With optPBE-vdW, we obtain for MoPt<sub>4</sub> in #139 (remark: doubtful: it includes the strain energy of another functional's geometry) a formation energy of -0.19 eV/atom. Calculations on Cs<sub>2</sub>LiAlH<sub>6</sub> in #225 with HSE06 yield a formation energy of -0.24 eV/atom. With LDA, we obtain for LaNiGeN in #129 (remark: doubtful: it includes the strain energy of another functional's geometry) a formation energy of -1.05 eV/atom. With r2SCAN, we obtain for Cu<sub>3</sub>AsTe<sub>4</sub> in #31 a formation energy of -0.05 eV/atom. With PET-MAD-S 1.6 (machine-learned potential), we obtain for BaAg<sub>2</sub>Sn<sub>2</sub> in #139 a formation energy of -0.44 eV/atom. With SCAN+rVV10, we obtain for Mg<sub>6</sub>AuBi<sub>2</sub> in #189 (remark: doubtful: it includes the strain energy of another functional's geometry) a formation energy of -0.43 eV/atom. With SevenNet-l3i5 (machine-learned potential), we obtain for SnGeSe4 in P2/m (remark: doubtful: it includes the strain energy of another functional's geometry) a formation energy of -0.22 eV/atom. Calculations on Nb6PtAl in Pm-3 with PBEsol yield a formation energy of -0.33 eV/atom.